Computed values

Within LAK on r2SCAN geometries, a Zn atom (bonded to 5 O at 1.98 to 2.27 Å) in amorphous InGaZnO4 (defect-free, quenched sample 3) (remark: such values missed their lab check; a learned potential made the glass) is found to have a C_Q (e²qQ/h) of ⁶⁷Zn of 26.5 MHz.
Within LAK on r2SCAN geometries, a Zn atom (bonded to 4 O; 2.51 Å from the defect) at interstitial H (charge +1; as a hydroxyl; nearest metals Ga at 2.5 Å, Zn at 2.5 Å, Zn at 2.6 Å, Zn at 2.7 Å and In at 2.8 Å) in amorphous mixed oxide of indium, gallium and zinc in the atomic proportions 1:1:4 (remark: such values missed their lab check; a learned potential made the glass) is found to have a C_Q (e²qQ/h) of ⁶⁷Zn of -18.5 MHz.
Within HSE06 on r2SCAN geometries, a Zn atom (bonded to 4 O; to 5 O without the defect; 2.32 Å from the defect) at an O vacancy (charge +2; the missing O was bonded to 1 In and 3 Zn; nearest metals In at 2.1 Å, Zn at 2.3 Å, Zn at 2.5 Å, Zn at 2.8 Å and Ga at 3.4 Å) in amorphous mixed oxide of indium, gallium and zinc in the atomic proportions 1:1:2 (remark: such values missed their lab check; a learned potential made the glass) is found to have a C_Q (e²qQ/h) of ⁶⁷Zn of 24.0 MHz.
Within HSE06 on r2SCAN geometries, a Zn atom (bonded to 5 O at 1.99 to 2.10 Å) in amorphous mixed oxide of indium, gallium and zinc in the atomic proportions 5:1:6 (defect-free, melt-quenched sample 3) (remark: such values missed their lab check; a learned potential made the glass) is found to have a C_Q (e²qQ/h) of ⁶⁷Zn of 23.0 MHz.